1. CaF2(110)/CdZnTe2(100) [zincblende (110)] stack: r2SCAN+rVV10 work of separation 0.269 J/m², shortest distance across 2.26 Å, interface dipole -1.28 eV
2. MgTe(10-10)/MoSe2(0001) stack: r2SCAN+rVV10 work of separation 0.208 J/m², shortest distance across 3.38 Å, interface dipole 0.377 eV